{"compound": "WPtS4", "space_group": "P-6m2", "method": "rev-vdW-DF2", "electronic DOS in a window of about ±0.2 eV centered on the Fermi energy [states/eV per atom]": 0.513}
{"compound": "ScCd2", "space_group": "Fd-3m", "system": "on the lattice of ScAl2", "method": "RPBE", "electronic DOS in a window of about ±0.2 eV centered on the Fermi energy [states/eV per atom]": 1.067}